Calculated properties

crystal & symmetry & system & functional & density of states within about 0.4 eV of the Fermi energy [states/eV per atom] & near-E$_{F}$ spin polarization [%] \\
\hline
trigonal TiWAl$_{10}$ & P312 & +1.5% biaxial strain in the (0001) plane, other dimensions held & r2SCAN & 0.385 & -20.71 \\